First-principles data

When an F atom (in F5W; bonded to W; accepting 2 H bonds from O; one of 4 alike) of the adsorbed product of the step O-H* + WF6 → O-WF5* + HF on amorphous Al2O3 with 7.2 OH groups/nm² (at a coverage of 0.90/nm²) is calculated with r2SCAN+rVV10 (remark: one small patch, and a learned potential made the glass; the surface is metastable, as it has a lower form; the product may have lower forms), the bond length F-W is 1.91 Å, the shortest hydrogen-bond length from H to its acceptor (accepted from O) is 1.88 Å and the height above the adsorbate-free surface's top heavy atom is 0.4 Å.
We ran r2SCAN+rVV10 on an F atom (in F4H3N2W; bonded to W) of the adsorbed product of the step O-WF5* + N2H4 → O-WF4(NHNH2)* + HF (earlier: WF6 binds at O-H and loses F as HF) on hydroxylated α-cristobalite SiO2(101) (single silanols, 4.9 OH/nm²) (at a coverage of 0.61/nm²) (remark: the product may have lower forms) and found that its bond length F-W is 1.86 Å and its height above the adsorbate-free surface's top heavy atom is 3.6 Å.